DFT results

Ga2Al4P5Se (space group Cm) (far pair) was studied in HSE06, where its calculated widest DOS gap near the Fermi level EF equals 1.894 eV and its calculated E_LUMO − E_HOMO equals 0.000 eV.
Within DD-r2SCANH, As substituting for P in RbK2P (space group Fm-3m) (1 in 8) is found to have a calculated widest DOS gap near the Fermi level EF of 2.298 eV and a calculated E_LUMO − E_HOMO of 2.298 eV.